{"compound": "Sr2AgAl", "space_group": "P21/m", "system": "(010) surface, 4.7 Å film", "method": "vdW-DF3-opt2", "workfunction [eV]": 2.94}
{"compound": "BaMgBiF", "space_group": "P4/nmm", "system": "(100) surface, 13.9 Å film", "method": "r2SCAN", "ionisation energy [eV]": 3.35}
{"compound": "orthorhombic YNiGe₂", "space_group": "Cmcm, #63", "system": "(001) facet, t_film = 6.2 Å", "method": "HSE06", "calculated electronic band gap [eV]": 0.00}
{"compound": "orthorhombic BaSi (barium monosilicide)", "space_group": "Pnma, #62", "system": "(010) facet, t_film = 6.1 Å", "method": "HSE06", "workfunction [eV]": 2.58}
{"compound": "tetragonal MnFeAl₄", "space_group": "P4/mmm, #123", "method": "r2SCAN", "electronic density of states near the Fermi level (within about 0.2 eV) [states/eV per atom]": 0.291, "DOS spin polarization near EF [%]": -32.52, "maximum site-projected spin moment [μB]": 2.590}
{"compound": "monoclinic ZrSnS₂Se₂", "space_group": "Cm, #8", "system": "Bi_Sn (5-fold site), 1-in-4 replacement", "method": "PBEsol", "electronic density of states near the Fermi level (within about 0.4 eV) [states/eV per atom]": 0.251}
{"compound": "famatinite-type Cu₃AsSe₄", "system": "Cr_As, 1-in-4 replacement", "method": "HSE06", "electronic density of states near the Fermi level (within about 0.4 eV) [states/eV per atom]": 0.241, "DOS spin polarization near EF [%]": 5.16, "net spin magnetisation per cell [μB]": 1.701, "maximum site-projected spin moment [μB]": 2.994}
{"compound": "tetragonal Nb₃Au", "space_group": "P4/mmm, #123", "system": "(110) facet, t_film = 7.1 Å", "method": "HISS", "remark": "doubtful: it includes the strain energy of another functional's geometry", "surface energy γ [J/m²]": 2.20}
{"compound": "cubic Ba₂YAuO₆", "space_group": "Fm-3m, #225", "system": "N_O, 1-in-24 replacement", "method": "mTASK", "net spin magnetisation per cell [μB]": 0.994, "maximum site-projected spin moment [μB]": 0.684}
{"compound": "hexagonal MnIr₃", "space_group": "P6₃/mmc, #194", "method": "PBEsol", "remark": "not the ground state", "magnetic moment [μB/atom]": 0.39}
{"compound": "orthorhombic SrNiIn₄", "space_group": "Cmcm, #63", "method": "HSE06", "calculated electronic band gap [eV]": 0.00}
{"compound": "tetragonal Li₃PO₄ (trilithium phosphate)", "space_group": "I-42m, #121", "method": "LDA", "K0 [GPa]": 83}
{"compound": "triclinic Mg₄ZnSSe₄", "space_group": "P1, #1", "method": "PBEsol", "mean atomic volume [Å³ per atom]": 24.6}
{"compound": "orthorhombic Pd₃B", "space_group": "Pnma, #62", "system": "Co_Pd (14-fold site), 1-in-24 replacement", "method": "HSE06", "electronic density of states near the Fermi level (within about 0.4 eV) [states/eV per atom]": 0.283, "DOS spin polarization near EF [%]": -2.49, "net spin magnetisation per cell [μB]": 2.062, "maximum site-projected spin moment [μB]": 2.080}
{"compound": "cubic Y₂RhPd", "space_group": "Fm-3m, #225", "system": "(110) facet, t_film = 9.7 Å", "method": "mBEEF", "workfunction [eV]": 3.45}
{"compound": "orthorhombic FeCo₅Ga₆", "space_group": "Immm, #71", "system": "(001) facet, t_film = 12.0 Å", "method": "r2SCAN", "electronic density of states near the Fermi level (within about 0.2 eV) [states/eV per atom]": 0.562}
{"compound": "hexagonal ordered W₀.₅Mo₀.₅S₂", "space_group": "P-6m2, #187", "system": "Bi_S (next to 3 Mo), 1-in-16 replacement", "method": "PBEsol", "net spin magnetisation per cell [μB]": 0.930, "maximum site-projected spin moment [μB]": 0.278}
{"compound": "tetragonal Pt₅Ni₄Cu", "space_group": "P4/mmm, #123", "method": "MACE-MPA-0 (machine-learned potential)", "C44 [GPa]": 105.3, "νH": 0.330, "longitudinal sound speed in the polycrystalline material [km/s]": 4.492, "polycrystalline shear wave velocity [km/s]": 2.261, "Debye temperature derived from elastic moduli [K]": 317.1}
{"compound": "Mg2Pt5Au", "space_group": "Pbam", "system": "neutral Au vacancy, 32-atom cell, from the pure elements", "method": "r²SCAN+SOC", "remark": "doubtful: it includes the strain energy of another functional's geometry", "defect formation energy [eV]": 1.35}
{"compound": "orthorhombic Zr₂CuSi₄", "space_group": "Cmcm, #63", "system": "(001) facet, t_film = 9.2 Å", "method": "HSE06", "calculated electronic band gap [eV]": 0.00}
{"compound": "tetragonal Sc₂Sb", "space_group": "P4/nmm, #129", "method": "SOGGA", "remark": "doubtful: it includes the strain energy of another functional's geometry", "formation energy from the elements [eV/atom]": -0.83}
{"compound": "trigonal HfZr₃Se₆Te₂", "space_group": "P3m1, #156", "system": "Teᵢ×, 36-atom host supercell", "method": "HSE06+D3(BJ)", "electronic density of states near the Fermi level (within about 0.4 eV) [states/eV per atom]": 0.211}
{"compound": "Np", "space_group": "Pnma", "system": "(001) surface, 5.9 Å film", "method": "r²SCAN+SOC", "electronic density of states near the Fermi level (within about 0.2 eV) [states/eV per atom]": 2.920}
{"compound": "orthorhombic ordered Ta₀.₁₈₇₅Nb₀.₈₁₂₅", "space_group": "Amm2, #38", "method": "r²SCAN+SOC", "electronic density of states near the Fermi level (within about 0.4 eV) [states/eV per atom]": 1.353}